{"compound": "Bi2CoZr3Hf3", "space_group": "P-62m", "method": "PBEsol", "mean atomic volume [Å³/atom]": 21.0}
{"compound": "Ga6Cs", "space_group": "Pm-3m", "method": "PBEsol", "mean atomic volume [Å³/atom]": 30.8}
{"compound": "Sn2BiScBa2O9", "space_group": "Cmmm", "method": "HSE06", "remark": "doubtful: it includes the strain energy of another functional's geometry", "formation energy [eV per atom]": -2.25}
{"compound": "ZrSiTe", "system": "nanosheet, uniaxial strain εxx = +2%, x ∥ shortest lattice vector", "method": "r2SCAN", "remark": "doubtful", "energy relative to the unstrained structure [meV atom⁻¹]": 4.976}
{"compound": "NiLa2Sb", "space_group": "Pnma", "method": "optB86b-vdW", "density of states within about 0.4 eV of the Fermi energy [states/eV per atom]": 0.824}
{"compound": "Bi3In3Te5Se", "space_group": "Cm", "method": "HSE06", "mean atomic volume [Å³/atom]": 34.3}
{"compound": "CdAlZr4C2", "space_group": "P-6m2", "method": "r2SCAN", "formation energy [eV per atom]": -0.72}
{"compound": "Rb2K2AuBr2Cl", "space_group": "P2/m", "method": "PET-OMat-S (machine-learned potential)", "formation energy [eV per atom]": -1.52}
{"compound": "MnCs2F6", "space_group": "P-3m1", "system": "-2% biaxial strain parallel to (0001)", "method": "HSE06", "calculated E_gap [eV]": 5.39}
{"compound": "NiCo2Nb3Si3", "space_group": "P3m1", "method": "MACE-MPA-0 (machine-learned potential)", "minimum optical phonon frequency ω_min at the Γ point (imaginary modes negative) [cm⁻¹]": 77.89}
{"compound": "ordered Cd0.6Hg0.4S0.6Te0.4", "space_group": "I-4m2", "method": "HSE06", "remark": "doubtful: it includes the strain energy of another functional's geometry", "formation energy [eV per atom]": -0.47}
{"compound": "In2AuNi3", "space_group": "P6/mmm", "system": "(0001) in-plane biaxial strain of -2.4%, no out-of-plane cell relaxation", "method": "PET-OMat-S (machine-learned potential)", "energy relative to the unstrained structure [meV atom⁻¹]": 18.11, "⟨σ∥⟩ (tension positive) [GPa]": -7.592}
{"compound": "Pb2Co4Y2La", "space_group": "C2/m", "method": "r2SCAN", "mean atomic volume [Å³/atom]": 21.4}
{"compound": "NiCaSi2", "space_group": "P6_3/mmc", "system": "uniaxial strain ∥ [0001]: -1%", "method": "HSE06", "calculated E_gap [eV]": 0.00}
{"compound": "H4Pb2CuO4Br2", "space_group": "P4mm", "method": "HSE06", "maximum atom-resolved spin moment [μB]": 0.736, "median optical excitation energy [eV]": 9.467}
{"compound": "Bi4SeSTe4", "space_group": "Pm", "method": "sX-LDA", "calculated E_gap [eV]": 0.74}
{"compound": "Al4AgPt2Ru", "space_group": "Pmmm", "method": "PBEsol", "mean atomic volume [Å³/atom]": 14.3}
{"compound": "CeSF", "space_group": "P4/nmm", "system": "+0.75% biaxial strain parallel to (001)", "method": "PBEsol", "lattice strain perpendicular to the (001) planes [%]": -0.665}
{"compound": "PdNiK4S4", "space_group": "C2/m", "system": "-2.4% biaxial strain parallel to (001)", "method": "DD-r2SCANH", "calculated direct band gap [eV]": 3.087}
{"compound": "ScAgSe2", "space_group": "P3m1", "method": "SevenNet-l3i5+D3(BJ) (machine-learned potential)", "mean atomic volume [Å³/atom]": 23.2}
{"compound": "Sc3As2Se", "space_group": "P-3m1", "system": "in the unit cell of Sc3As2S", "method": "PBEsol", "second-order elastic constant C33 [GPa]": 167.1, "second-order elastic constant C44 [GPa]": 90.27, "Poisson's ratio (Voigt–Reuss–Hill average)": 0.249, "polycrystalline longitudinal sound velocity [km s⁻¹]": 6.086, "transverse acoustic velocity vT in polycrystalline form [km s⁻¹]": 3.516, "Debye temperature from elastic constants [K]": 435.8}
{"compound": "RhCo2Fe", "space_group": "I4/mmm", "method": "PET-OMat-S (machine-learned potential)", "remark": "without LO-TO splitting", "maximum zone-center phonon frequency (no LO-TO splitting) [cm⁻¹]": 243}
{"compound": "HgScAlSe2Te2", "space_group": "C2", "method": "HSE06", "calculated direct band gap [eV]": 1.978, "harmonic mean of the directional hole effective masses [m_e]": 1.018}
{"compound": "ZrSi3C4", "space_group": "Amm2", "system": "in the unit cell of TiSi3C4", "method": "r2SCAN", "Debye temperature from elastic constants [K]": 687.2}